Computed values

crystal, case, functional, remark, electronic energy of the product complex relative to the separated reactants [kJ/mol]
"reaction SiH2(OH)-SiH3 + HF (Si-Si cleavage, aqueous, Si cluster model)", "3 additional explicit water molecules, 1 M etchant, associative mechanism", ωB97M-V/SMD//B3LYP-D4, this method missed its lab check, -146.6